{"compound": "alpha-Ta", "system": "+1.5% biaxial strain in the (001) plane", "method": "PBEsol", "density of electronic states g(E) within roughly 0.2 eV on either side of the Fermi level [states/eV per atom]": 1.336, "average band velocity magnitude at EF [10⁵ m/s]": 5.966, "E_strained − E_unstrained [meV per atom]": 5.555, "mean in-plane stress (negative in compression) [GPa]": 3.517}
{"compound": "Cu3SbSe4", "space_group": "R3m", "system": "at 1.5 GPa", "method": "PBE+D3(BJ)", "density of electronic states g(E) within roughly 0.2 eV on either side of the Fermi level [states/eV per atom]": 0.550}
{"compound": "rhombohedral Sb", "space_group": "R-3m", "method": "PBE", "remark": "doubtful", "density of electronic states g(E) within roughly 0.2 eV on either side of the Fermi level [states/eV per atom]": 0.065}
{"compound": "Hf3TiTe8", "system": "sheet", "method": "r2SCAN+SOC", "remark": "doubtful", "density of electronic states g(E) within roughly 0.2 eV on either side of the Fermi level [states/eV per atom]": 0.260}
{"compound": "ordered Sn0.375Ge0.375Si0.25", "space_group": "P3m1", "method": "LDA", "density of electronic states g(E) within roughly 0.2 eV on either side of the Fermi level [states/eV per atom]": 0.082}
{"compound": "B20 MnSi", "space_group": "P2_13", "system": "+1.6% uniaxial strain along [111]", "expt.": "unstrained MnSi (B20, P213): ordered moment = 0.4 μB (for Mn, approximate, helical ordered state)", "method": "AM05", "density of electronic states g(E) within roughly 0.2 eV on either side of the Fermi level [states/eV per atom]": 0.743, "degree of spin polarisation around EF [%]": -29.21, "maximum atom-resolved spin moment [μB]": 0.902}
{"compound": "NbWS3Se", "space_group": "P3m1", "system": "-1.5% biaxial strain in the (0001) plane", "method": "GFN1-xTB (tight binding)", "remark": "doubtful: it relaxed to a cell whose proportions differ from the given one's by over 8%", "density of electronic states g(E) within roughly 0.2 eV on either side of the Fermi level [states/eV per atom]": 0.746, "E_strained − E_unstrained [meV per atom]": 4.304, "mean in-plane stress (negative in compression) [GPa]": -2.885}
{"compound": "Hf2V", "space_group": "P-6m2", "method": "PBEsol", "density of electronic states g(E) within roughly 0.2 eV on either side of the Fermi level [states/eV per atom]": 1.029, "average band velocity magnitude at EF [10⁵ m/s]": 2.739}
{"compound": "WNb", "space_group": "P2_1/m", "method": "PBE", "density of electronic states g(E) within roughly 0.2 eV on either side of the Fermi level [states/eV per atom]": 0.623, "average band velocity magnitude at EF [10⁵ m/s]": 6.499}
{"compound": "Pt2NiCd", "space_group": "C2/m", "system": "+1% biaxial strain in the (010) plane, other dimensions held", "method": "PBE", "density of electronic states g(E) within roughly 0.2 eV on either side of the Fermi level [states/eV per atom]": 1.106, "average band velocity magnitude at EF [10⁵ m/s]": 2.973, "E_strained − E_unstrained [meV per atom]": 4.330, "mean in-plane stress (negative in compression) [GPa]": 4.098}
{"compound": "Fe5Co4Pd", "space_group": "P4/m", "system": "-2.4% uniaxial strain along [110]", "method": "RPBE", "density of electronic states g(E) within roughly 0.2 eV on either side of the Fermi level [states/eV per atom]": 0.731, "degree of spin polarisation around EF [%]": -56.66, "maximum atom-resolved spin moment [μB]": 2.715}
{"compound": "RuCoPtRh", "space_group": "P4mm", "method": "PBE", "density of electronic states g(E) within roughly 0.2 eV on either side of the Fermi level [states/eV per atom]": 1.201, "average band velocity magnitude at EF [10⁵ m/s]": 3.586, "degree of spin polarisation around EF [%]": -23.88, "maximum atom-resolved spin moment [μB]": 1.334}